InGa2SbAs2 (P3m1), (11-20) surface, 8.6 Å film by MACE-MPA-0 (machine-learned potential) => surface energy 0.43 J/m²